IGZO (InGaZnO4) [P2/m], Li replacing Zn neighboring a missing O atom (LiZn–VO), Ga and Zn ordered in rows, charge +1, on the O site with 1 Zn at 1.98 Å and 3 In at 2.15 to 2.17 Å, atom: O with 1 Ga at 1.89 Å, 1 Li at 1.91 Å, 1 Zn at 1.99 Å and 1 In at 2.37 Å, 1.9 Å from the defect | HSE06 ΔSCF on r²SCAN geometries (remark: such values missed their lab check) | O 1s core-level shift relative to the same site in the perfect crystal -0.21 eV | O 1s core-level binding energy shift relative to the average over O sites in the perfect crystal -0.15 eV